At the PBEsol level, H4CoO2Br2 (space group C2/m, #12) shows a maximum spin magnetic moment on a single atom of 2.365 μB.